Simulation summary

crystal; system; theory; remark; Al 2p ΔBE due to the defect (initial state, single atom, r = 2.8 Å from the defect centre) [eV]; O 1s ΔBE due to the defect (initial state, single atom, r = 3.0 Å from the defect centre) [eV]; Al 2p ΔBE due to the defect (initial state, single atom, r = 3.1 Å from the defect centre) [eV]; Ti 2p ΔBE due to the defect (initial state, single atom, r = 3.2 Å from the defect centre) [eV]; O 1s ΔBE due to the defect (initial state, single atom, r = 3.3 Å from the defect centre) [eV]; O 1s ΔBE due to the defect (initial state, single atom, r = 3.5 Å from the defect centre) [eV]
monoclinic HfO2(001) between Ti3AlC(001) electrodes; "interstitial H (1.8 Å into the monoclinic HfO2(001) from the electrode's outer plane; nearest its centre are H at 0.0 Å, Ti at 2.0 Å and Hf at 2.1 Å) in a stack"; PBEsol on r2SCAN geometries; "atoms' shifts narrowly missed their lab check; one small model of the interface; the stack's own moments are left out"; -0.01; 0.02; 0.00; 0.01; -0.01; 0.10